Calculated properties

Compound & Case & Theory & Remark & Result \\
\hline
bare θ-TaN(0001), ending in Ta & surface Ta atom (bonded to 3 N, and to Mo of the adsorbate; level with the adsorbate-free surface's top heavy atom) beside reacted MoCl5 (split into Cl2Mo (on Ta) and 3 × Cl (on Ta)), adsorbate coverage of 1.12 per nm² & PBEsol ΔSCF on r2SCAN+rVV10 geometries & its lab check passed, but had no case like this; the surface is metastable, as it has a lower form; other products may be lower & tantalum 4f7/2 core-electron binding energy shift (ΔCEBE) from the same level in the substrate -1.08 eV \\
clean monoclinic HfO$_2$(-111) surface & Ta atom (bonded to 5 N, and to O of the surface) of intact adsorbed Ta(NMe2)5, adsorbate coverage of 0.76 per nm² & HSE06 ΔSCF on r2SCAN+rVV10 geometries & not checked against measurements; partly dissociated, with a bond stretched by over 18%; less sure for a transition metal in a compound & Ta 4f7/2 core-level shift vs. Ta bonded to 5 N in gas-phase pentakis(dimethylamido)tantalum 1.04 eV \\